Simulation summary

arsenic nitride (Cm) / HSE06 / theoretical smallest valence-to-conduction band separation at the same k-point: 2.82 eV / theoretical band gap with SOC: 2.13 eV / theoretical spin-orbit-corrected direct band-gap energy: 2.78 eV